## orthorhombic ZnCl₂ (010) on top of orthorhombic InI (001), lattice match 2
r2SCAN+rVV10 with HSE06 band edges results
valence offset (film less substrate): -2.98 eV
conduction offset (film less substrate): 1.17 eV

## Fm-3m Ba2MgWO6(110) on Imma MgB7(010)
r2SCAN+rVV10 with HSE06 band edges results
valence offset (film less substrate): -3.09 eV
conduction offset (film less substrate): -0.954 eV

## tetragonal Sr₃Ti₂O₇ (001) on top of hexagonal MoS₂ (0001), lattice match 2
r2SCAN+rVV10 with HSE06 band edges results
valence offset (film less substrate): 0.199 eV
conduction offset (film less substrate): 2.21 eV

## tetragonal AgInSe₂ (101) on top of tetragonal CuInSe₂ (103)
r2SCAN+rVV10 with HSE06 band edges results
valence offset (film less substrate): -0.178 eV
conduction offset (film less substrate): -0.0372 eV

## monoclinic HfS₃ (001) on top of monoclinic Nb₂O₅ (100)
r2SCAN+rVV10 with HSE06 band edges results
valence offset (film less substrate): 1.64 eV
conduction offset (film less substrate): -0.526 eV

## P-4m2 Ga2AsP(001) [zincblende (100)] on Pnma SrSnO3(010), fit 3
r2SCAN+rVV10 with HSE06 band edges results
valence offset (film less substrate): 1.62 eV
conduction offset (film less substrate): -0.194 eV

## orthorhombic Si₂N₂O (110) on top of trigonal La₂O₂S (0001)
r2SCAN+rVV10 with HSE06 band edges results
valence offset (film less substrate): -0.0762 eV
conduction offset (film less substrate): 2.49 eV

## R-3 BiI3(0001) on Cmcm Ta3N5(001)
r2SCAN+rVV10 with HSE06 band edges results
valence offset (film less substrate): -1.86 eV
conduction offset (film less substrate): -2.09 eV